Computed values

According to HSE06 ΔSCF on r2SCAN+rVV10 geometries, a surface Ti atom (bonded to 5 O, and to F of the adsorbate; 0.9 Å below the adsorbate-free surface's top heavy atom) beside intact adsorbed octafluorocyclobutane on bare (101) surface of anatase TiO₂ (coverage 0.86 per nm²) (remark: its lab check passed, but had no case like this; less sure for a transition metal in a compound) has a Ti 2p3/2 chemical shift referenced to the substrate's own Ti 2p3/2 line of -0.13 eV.